First-principles data

C18H12N2NiS2 [P2_1/c]
functional: r2SCAN+rVV10
N_V (300 K): 3.9e+19 per cm³
splitting between the top valence band and the next same-spin band: 0.00 eV
energy offset to the valence-band maximum of the other spin channel: 0.56 eV

europium nickel manganese oxide (Eu2NiMnO6) [P2_1/c]
functional: r2SCAN+U
N_V (300 K): 3.1e+19 per cm³
splitting between the top valence band and the next same-spin band: 0.00 eV
energy offset to the valence-band maximum of the other spin channel: 0.62 eV

gallium ruthenium fluoride (GaRuF6) [R-3]
functional: DFT (r2SCAN)
N_V (300 K): 3.5e+21 per cm³
splitting between the top valence band and the next same-spin band: 0.00 eV
energy offset to the valence-band maximum of the other spin channel: 0.42 eV

americium chloride (AmCl5) [P-1]
functional: r2SCAN+rVV10
N_V (300 K): 8.3e+19 per cm³
splitting between the top valence band and the next same-spin band: 0.06 eV
energy offset to the valence-band maximum of the other spin channel: 0.91 eV